At the Boltzmann equation in PET-MAD, on a structure that the potential relaxed and DFT didn't level, PbS$_3$Te in No. 198 (temperature: 300) shows a relative weight of the Wigner coherence term in κ$_{lat}$ at 300 K (BTE with an ML interatomic potential) of 29 %, a relative contribution of four-phonon processes to the scattering of heat-carrying modes at 300 K, from the Boltzmann transport equation with a machine-learned potential of 11 % and a phonon MFP at 50% of cumulative κ$_L$ at 300 K from the Boltzmann transport equation with an MLIP of 9.6 nm.

At the Boltzmann equation in PET-MAD, on a structure that the potential relaxed and DFT didn't level, B$_8$CaO$_6$ in No. 147 (temperature: 300) shows a relative weight of the Wigner coherence term in κ$_{lat}$ at 300 K (BTE with an ML interatomic potential) of 6 %, a relative contribution of four-phonon processes to the scattering of heat-carrying modes at 300 K, from the Boltzmann transport equation with a machine-learned potential of 10 % and a phonon MFP at 50% of cumulative κ$_L$ at 300 K from the Boltzmann transport equation with an MLIP of 21.0 nm.